First-principles data

Calculations on the point defect Na_Al in wurtzite aluminum nitride in P63mc, no. 186 (charge +1, spin 3/2, about C3v symmetry, nucleus: Al with 4 N at 1.86 to 1.90 Å, 3.22 Å from the atom with the most spin, mean of 3 alike) with HSE06 (remark: the isotropic part lacks core polarization) yield an aluminum-27 A-tensor principal value closest to zero of -3.29 MHz, an intermediate-magnitude principal component of A(²⁷Al) of -3.79 MHz and a ²⁷Al principal hyperfine constant Aii (largest in magnitude) of -4.09 MHz.
With HSE06, we obtain for the (Mg_Al–C_O) defect complex in corundum (alumina) (charge -1, spin 1, about C1 symmetry, nucleus: Al with 5 O at 1.85 to 2.00 Å and 1 C at 1.93 Å, 1.93 Å from the atom with the most spin) (remark: the isotropic part lacks core polarization) an aluminum-27 A-tensor principal value closest to zero of 19.7 MHz, an intermediate-magnitude principal component of A(²⁷Al) of 20.9 MHz and a ²⁷Al principal hyperfine constant Aii (largest in magnitude) of 35.8 MHz.